DFT (PBEsol) run on ZnB2SiO6 (space group R-3) finished: second-order elastic constant C33 = 252.9 GPa, second-order elastic constant C44 = 53.74 GPa, Voigt-Reuss-Hill Poisson ratio ν_VRH = 0.286, speed of sound (longitudinal, polycrystalline) = 8.624 km s⁻¹, isotropic aggregate VS = 4.720 km s⁻¹, θD from the mean sound velocity = 776.1 K